First-principles data

CsBaSb (space group No. 62) by DFT-r2SCAN -> clamped-ion permittivity ε<sub>∞</sub> computed with the r2SCAN functional 6.37
RbTlC4O4 (space group C2/m) by DFT-r2SCAN -> clamped-ion permittivity ε<sub>∞</sub> computed with the r2SCAN functional 3.04
LaCd<sub>2</sub>SbO<sub>6</sub> (space group No. 86) by DFT-r2SCAN -> clamped-ion permittivity ε<sub>∞</sub> computed with the r2SCAN functional 4.47
CdI2-type SiS2 (space group P-3m1) by DFT-r2SCAN -> clamped-ion permittivity ε<sub>∞</sub> computed with the r2SCAN functional 6.21